First-principles data

crystal	symmetry	functional	result
Al$_{5}$GaMn$_{3}$	P4/nmm, no. 129	r2SCAN meta-GGA	crystal density 4.77 g/cm^3; cohesive energy E$_{c}$ 3.63 eV atom⁻¹; DOS(E$_{F}$) 0.377 per eV per atom
SnBa$_{2}$O$_{3}$	P6$_{3}$, no. 173	r2SCAN meta-GGA	crystal density 5.83 g/cm^3; energy relative to competing phases 107 meV atom⁻¹; cohesive energy E$_{c}$ 4.99 eV atom⁻¹
Sc2Zr2Ta7C9	R-3m	r2SCAN meta-GGA	crystal density 10.92 g/cm^3; energy relative to competing phases 4 meV atom⁻¹; cohesive energy E$_{c}$ 8.01 eV atom⁻¹; DOS(E$_{F}$) 0.16 per eV per atom
Zr5TiN2	Pmmm	r2SCAN meta-GGA	crystal density 6.33 g/cm^3; energy relative to competing phases 16 meV atom⁻¹; cohesive energy E$_{c}$ 6.38 eV atom⁻¹; DOS(E$_{F}$) 0.47 per eV per atom
Ni$_{4}$CuSe$_{5}$	I4/mmm, no. 139	r²SCAN+rVV10	crystal density 6.61 g/cm^3; energy relative to competing phases 119 meV atom⁻¹; cohesive energy E$_{c}$ 3.95 eV atom⁻¹; DOS(E$_{F}$) 0.54 per eV per atom
MnNiS$_{2}$	P-3m1, no. 164	r²SCAN+rVV10	crystal density 4.86 g/cm^3; energy relative to competing phases -2 meV atom⁻¹; cohesive energy E$_{c}$ 4.44 eV atom⁻¹
YCu3O6	C2/c	r2SCAN meta-GGA	crystal density 5.52 g/cm^3; cohesive energy E$_{c}$ 4.71 eV atom⁻¹
In$_{2}$Co$_{2}$Si$_{3}$	P3, no. 143	r2SCAN meta-GGA	crystal density 6.26 g/cm^3; energy relative to competing phases 75 meV atom⁻¹; cohesive energy E$_{c}$ 4.27 eV atom⁻¹; DOS(E$_{F}$) 0.34 per eV per atom